{"compound": "cation-codoped polar orthorhombic ZrO2 containing Sr (3.12% of cation sites) and W (3.12% of cation sites)", "system": "0 GPa, Zr30SrWO64 quasirandom supercell, single configuration, single domain, 1-axis on the long axis, 3-axis on the polarization vector as defined from cubic fluorite", "method": "r2SCAN+rVV10", "remark": "not checked against measurements", "d33 piezoelectric coefficient [pm/V]": -3.1, "d31 piezoelectric coefficient [pm/V]": -4.8, "d32 piezoelectric coefficient [pm/V]": -2.7, "d15 piezoelectric coefficient [pm/V]": -3.6, "d24 piezoelectric coefficient [pm/V]": 9.2, "thin-film piezoelectric coefficient d33,f along c, substrate-clamped [pm/V]": -5.35}
{"compound": "the gas-phase dissociative electron attachment e⁻ + Se(NMe2)2 → Se(NMe2)⁻ + NMe2", "method": "ωB97M-V//ωB97X-D3(BJ)", "remark": "not checked against measurements", "thermochemical reaction threshold ΔE(0 K) [eV]": 0.38}
{"compound": "amorphous gallium-zinc oxide (1:5 Ga:Zn)", "system": "O atom (bonded to 4 Zn; 3.34 Å from the defect) at an O vacancy holding one H (charge +1; as H on metal; the missing O was bonded to 4 Zn; nearest metals Zn at 1.8 Å, Zn at 1.9 Å, Zn at 1.9 Å, Zn at 2.7 Å and Ga at 3.8 Å)", "method": "r²SCAN", "remark": "such values missed their lab check; a learned potential made the glass; the sign means little, as η is near 1", "¹⁷O C_Q [MHz]": 2.00, "electric-field-gradient (EFG) asymmetry η": 0.95}
{"compound": "H-passivated Si(100)-2×1 (one H on every dimer atom) after H-to-F exchange at an areal density of 6.8 nm⁻²", "system": "recoil ejection of F from the surface, T = 0 K, cell area A = 1.18 nm², E_recoil = 6.914 eV, outward and ⊥ surface, outermost F bound to 1 surface Si, single trajectory", "method": "r2SCAN molecular dynamics", "potential energy change at 6.73 fs [eV]": 1.66, "potential energy change at 14.88 fs [eV]": 3.40, "potential energy change at 25.39 fs [eV]": 4.63, "potential energy change at 36.53 fs [eV]": 5.37, "potential energy change at 53.04 fs [eV]": 5.86, "potential energy change at 72.19 fs [eV]": 5.93}
{"compound": "isolated slab with 5 metal-atom layers built from bulk ferroelectric Pca21 Hf0.5Zr0.5O2 in the (111) orientation", "system": "c is the polar axis, cation planes alternate between Hf and Zr, in-plane strain +3% (biaxial), nothing adsorbed", "method": "r2SCAN+rVV10", "remark": "not checked against measurements; includes the effect of the field from its faces' net charge", "(E_slab − N·E_bulk)/(2A), with E_bulk at the same strain as the slab [J m-2]": 1.669, "E − E_bulk(monoclinic P21/c, unstrained) [meV per cation]": 601.9}
{"compound": "amorphous InGaZnO4 (a-InGaZnO4)", "system": "O atom (neighbours Zn at 1.88 Å (which has 3 O), Zn at 1.98 Å (4 O), Zn at 2.05 Å (4 O), Zn at 2.12 Å (4 O); 2.34 Å from the defect) at an O vacancy (charge +2; the missing O was bonded to 2 In and 2 Zn; nearest metals Zn at 2.2 Å, In at 2.3 Å, In at 2.4 Å, Zn at 2.5 Å and Zn at 3.4 Å)", "method": "LAK ΔSCF on r2SCAN geometries", "remark": "not checked against measurements; a learned potential made the glass; without the cell's charged background, about 0.2 eV higher per unit of positive charge", "ΔBE(O 1s) relative to the O mean in the defect-free film [eV]": 0.33}
{"compound": "ZnO (wurtzite)", "system": "biaxially strained (+3%) (0001) film, monodomain state", "method": "GGA-PBEsol", "remark": "not checked against measurements; may be wrong, to judge by measurements", "effective piezoelectric coefficient d33,f of a clamped film along the film normal [pm/V]": 10.74}
{"compound": "the reaction Ti(N(CH3)2)3(Cp)* → Ti(CH3NCH2)(N(CH3)2)2(Cp)* + H* on Al-terminated Al3Ti(110)", "method": "harmonic transition-state theory on optB88-vdW//rev-vdW-DF2", "remark": "the same calculation in rev-vdW-DF2 missed its lab check on barriers", "base-10 logarithm of the forward reaction rate constant in s⁻¹ at 200 °C": 0.3, "base-10 logarithm of the forward reaction rate constant in s⁻¹ at 300 °C": 2.4, "base-10 logarithm of the forward reaction rate constant in s⁻¹ at 400 °C": 3.8, "300 °C reverse rate constant per site at unit coverages, log10(k/s⁻¹)": 6.1, "log10 of the probability of reaction per surface impingement from the gas at 300 °C": -7.8}
{"compound": "the reaction Ru(C6H6)(chd)* → Ru(cyclo[CH2CHCHCHCHCH])(C6H6)* + H* on Ru(0001) precovered with 7.5 O per nm²", "system": "1.59 nm² cell, chd: 1,3-cyclohexadiene", "method": "harmonic transition-state theory on RPBE//rev-vdW-DF2", "remark": "any barrier to entering the layer is left out; may be too fast, as any rise to the separated fragments isn't counted", "log10 of the reactive sticking coefficient at 300 °C, neglecting site blocking by the layer": -18.3}
{"compound": "an O vacancy in amorphous In-Zn oxide (In:Zn = 5:1)", "system": "174-atom sample no. 6", "method": "r²SCAN", "remark": "a learned potential made the glass; not checked against measurements", "migration energy for long-range transport measured from the global-minimum site, charge state +2 [eV]": 1.24}
{"compound": "single tin atom substituted into the tungsten lattice 4.4 Å beneath the (110) face", "method": "rev-vdW-DF2", "z(Sn) − z(top atoms of clean surface) [Å]": -4.42, "distance of Sn from the ideal lattice position [Å]": 0.00, "distance between Sn and the closest W atom [Å]": 2.81, "Bader effective charge of Sn [e]": 0.01, "largest atomic displacement in the host lattice [Å]": 0.09}
{"compound": "GaAs", "space_group": "F-43m", "system": "under a constant hydrostatic tension of 2 GPa, in shear on (111) along [11-2], other stresses relaxed, stress and strain counted from the hydrostatic state", "method": "RPBE", "Cauchy shear stress τ under 1.4% shear deformation [GPa]": 0.43, "Cauchy shear stress τ under 3.5% shear deformation [GPa]": 1.05, "Cauchy shear stress τ under 7% shear deformation [GPa]": 1.99, "Cauchy shear stress τ under 10.5% shear deformation [GPa]": 2.82, "Cauchy shear stress τ under 14% shear deformation [GPa]": 3.52, "Cauchy shear stress τ under 17.5% shear deformation [GPa]": 4.10}